First-principles data

PET-MAD (a learned potential) predicts that B jumping along the 148° Si(II)–O–Si(III) linkage (no. 19) in Si(001)/SiO2 interface model B strained by +3.8% has an E_final − E_initial for the jump of 0.870 eV.